| compound | symmetry | theory | remark | energy of formation [eV/atom] |
|---|---|---|---|---|
| CoB | Pnma | rev-vdW-DF2 | doubtful: it includes the strain energy of another functional's geometry | -0.4 |
| AgCu4 | I4/mmm | DFT (r2SCAN) | - | 0.1 |
| Ir₃Rh₃Pt₂Al₈ | Fmm2 | DFT (LDA) | doubtful: it includes the strain energy of another functional's geometry | -1.0 |
| ErAgTe₂ | P4̄2₁m | DFT-PBEsol | - | -0.9 |